Task: estimate the DFT (r2SCAN) result for KMn2As2 (I4/mmm).
Answer: mass density 4.37 g cm⁻³, signed distance to the hull of all other phases (positive above) -27 meV atom⁻¹, cohesive energy Ec 3.23 eV atom⁻¹ and total DOS at the Fermi energy 0.32 per eV per atom

Task: estimate the DFT (r2SCAN) result for Sr5Au2O8 (I4/mmm).
Answer: decomposition energy per O2 released 2.16 eV per molecule and mass of O2 liberated in step 1 per unit mass of starting material 5.0 %

Task: estimate the DFT (r2SCAN) result for PtRhCo2 (P4/mmm, #123).
Answer: net magnetization 1.4 μ_B/atom

Q: What does DFT (r2SCAN) give for Ni9Ti2Zr (R-3m, #166)?
A: The calculated E_gap is 0.0 eV.

Q: What does r2SCAN+U give for CoO2 (Pa-3)?
A: The enthalpy of formation is -0.8 eV atom⁻¹.

Task: estimate the DFT (r2SCAN) result for AgTi4 (I4/mmm, #139) (spin-restricted).
Answer: volume per atom 17 A^3/atom

Task: estimate the r2SCAN+U+rVV10 result for tavorite-type FeSO5H.
Answer: volume per atom 11 A^3/atom

Q: What does r2SCAN+rVV10 give for marcasite-type RuTe2 (Pnnm, #58)?
A: The mass density is 8.62 g cm⁻³, the signed distance to the hull of all other phases (positive above) is -413 meV atom⁻¹ and the cohesive energy Ec is 4.31 eV atom⁻¹.
In experiments on RuTe2 (pyrite, Pa-3), the density is 9.066 g/cm³.